Computed values

LiTaO3 (lithium tantalate) [R3c], LiNbO3 prototype, isotropic in-plane tensile strain in (11-20), out-of-plane dimension relaxed by r²SCAN => d(Li–O) of the most stretched bond at biaxial strain ε = 0% 2.034 Å, d(Li–O) of the most stretched bond at biaxial strain ε = 0.8% 2.058 Å, d(Li–O) of the most stretched bond at biaxial strain ε = 2% 2.098 Å, d(Li–O) of the most stretched bond at biaxial strain ε = 4% 2.171 Å, d(Li–O) of the most stretched bond at biaxial strain ε = 6% 2.343 Å